Calculations on HfFe4P2 (P4_2/mnm) with r2SCAN meta-GGA yield a crystal density of 8.70 g/cm3, a ΔE vs. competing phases of 7 meV atom⁻¹, an atomisation energy per atom of 5.11 eV per atom and a total density of states (TDOS) at EF of 0.56 per eV per atom.
With r2SCAN meta-GGA, we obtain for L12 FeNi3 (Pm-3m) a crystal density of 8.87 g/cm3, a ΔE vs. competing phases of -29 meV atom⁻¹, an atomisation energy per atom of 4.79 eV per atom and a total density of states (TDOS) at EF of 0.61 per eV per atom.
With r2SCAN meta-GGA, we obtain for HfTiAl (P63/mmc) a crystal density of 7.75 g/cm3, a ΔE vs. competing phases of 19 meV atom⁻¹, an atomisation energy per atom of 5.22 eV per atom and a total density of states (TDOS) at EF of 0.86 per eV per atom.
Calculations on CaSnF4 (P4/nmm) with r2SCAN meta-GGA yield a crystal density of 4.36 g/cm3, a ΔE vs. competing phases of 100 meV atom⁻¹ and an atomisation energy per atom of 4.71 eV per atom.
Calculations on MoPt3 (Pmmn) with r2SCAN meta-GGA yield a crystal density of 18.61 g/cm3, a ΔE vs. competing phases of 18 meV atom⁻¹, an atomisation energy per atom of 5.95 eV per atom and a total density of states (TDOS) at EF of 0.71 per eV per atom.
Calculations on SrV4O9 (P4/n) with r2SCAN+U yield a crystal density of 3.89 g/cm3 and a ΔE vs. competing phases of 17 meV atom⁻¹.
Calculations on Pt7Ga (Fm-3m) with r2SCAN meta-GGA yield a crystal density of 19.67 g/cm3, a ΔE vs. competing phases of 14 meV atom⁻¹, an atomisation energy per atom of 5.55 eV per atom and a total density of states (TDOS) at EF of 1.25 per eV per atom.
With r2SCAN meta-GGA, we obtain for B20 RhGe (P2_13) a crystal density of 9.88 g/cm3, a ΔE vs. competing phases of 66 meV atom⁻¹, an atomisation energy per atom of 5.15 eV per atom and a total density of states (TDOS) at EF of 0.15 per eV per atom. In experiments on RhGe (Pnma), the density is 9.8 g/cm³.
Calculations on fcc Ag with r2SCAN meta-GGA yield a crystal density of 10.36 g/cm3, a ΔE vs. competing phases of 2 meV atom⁻¹, an atomisation energy per atom of 2.87 eV per atom and a total density of states (TDOS) at EF of 0.26 per eV per atom. When it is measured, the density is 10.5 g/cm³ (pure) and the cohesive energy is 2.95 eV per atom (0 K).
Calculations on Pr3Ni4Si4 (Immm) with r2SCAN meta-GGA yield a crystal density of 6.47 g/cm3, a ΔE vs. competing phases of 0 meV atom⁻¹ and a total density of states (TDOS) at EF of 0.73 per eV per atom.
With r2SCAN+U, we obtain for LiMo2O4 (Imma) a crystal density of 5.24 g/cm3 and a ΔE vs. competing phases of 33 meV atom⁻¹.
Calculations on Nd2MgNiO6 (R-3) with r2SCAN+U yield a crystal density of 7.01 g/cm3 and a ΔE vs. competing phases of -3 meV atom⁻¹.
Calculations on NaGdGeO4 (Pnma) with r2SCAN meta-GGA yield a crystal density of 5.28 g/cm3, a ΔE vs. competing phases of -31 meV atom⁻¹ and an atomisation energy per atom of 5.54 eV per atom.
With r2SCAN meta-GGA, we obtain for Cu3NbSe2S2 (Cmm2) a crystal density of 4.86 g/cm3, a ΔE vs. competing phases of -1 meV atom⁻¹ and an atomisation energy per atom of 4.29 eV per atom.
With r2SCAN meta-GGA, we obtain for ScAsS (Pnma) a crystal density of 4.26 g/cm3, a ΔE vs. competing phases of 111 meV atom⁻¹ and an atomisation energy per atom of 4.75 eV per atom.
Calculations on CaZn4Te5 (I-4m2) with r2SCAN+rVV10 yield a crystal density of 5.08 g/cm3, a ΔE vs. competing phases of 105 meV atom⁻¹ and an atomisation energy per atom of 2.85 eV per atom.
With r2SCAN meta-GGA, we obtain for La2Ni2Rh (Immm) a crystal density of 8.46 g/cm3, a ΔE vs. competing phases of 51 meV atom⁻¹, an atomisation energy per atom of 4.96 eV per atom and a total density of states (TDOS) at EF of 0.85 per eV per atom.
With r2SCAN meta-GGA, we obtain for Cd2BeTe3 (Cmc2_1) a crystal density of 5.62 g/cm3, a ΔE vs. competing phases of 17 meV atom⁻¹ and an atomisation energy per atom of 2.64 eV per atom.
Calculations on Y2Se2S (Immm) with r2SCAN meta-GGA yield a crystal density of 4.37 g/cm3, a ΔE vs. competing phases of 29 meV atom⁻¹ and an atomisation energy per atom of 5.49 eV per atom.
With vdW-DF3-opt2, we obtain for Nb2Te (P4/nmm) a crystal density of 8.12 g/cm3, a ΔE vs. competing phases of 8 meV atom⁻¹ and a total density of states (TDOS) at EF of 0.83 per eV per atom.
Calculations on Ge4Te3S (R3m) with r2SCAN meta-GGA yield a crystal density of 5.56 g/cm3, a ΔE vs. competing phases of 91 meV atom⁻¹ and an atomisation energy per atom of 3.19 eV per atom.
With DFT (PBEsol), we obtain for RuSn4 (Ccce) a crystal density of 8.41 g/cm3, a ΔE vs. competing phases of 62 meV atom⁻¹ and a total density of states (TDOS) at EF of 0.56 per eV per atom.
With r2SCAN meta-GGA, we obtain for La10Si8O3 (P6/mmm) a crystal density of 5.65 g/cm3, a ΔE vs. competing phases of 8 meV atom⁻¹, an atomisation energy per atom of 5.54 eV per atom and a total density of states (TDOS) at EF of 0.50 per eV per atom.
Calculations on MgCdZn2Se4 (I-42m) with r2SCAN meta-GGA yield a crystal density of 4.83 g/cm3 and a ΔE vs. competing phases of 17 meV atom⁻¹.